PBEsol ΔSCF on r2SCAN+rVV10 geometries run on ZrO2(-111) (monoclinic, hydroxylated, bridging OH at 4.5 nm⁻²), surface Zr atom (bonded to 6 O, and to N of the adsorbate; 1.5 Å below the adsorbate-free surface's top heavy atom) beside intact adsorbed HNMe2, at a coverage of 0.75/nm² (remark: its lab check passed, but had no case like this; less sure for a transition metal in a compound) finished: Zr 3d5/2 chemical shift referenced to the substrate's own Zr 3d5/2 line = -0.25 eV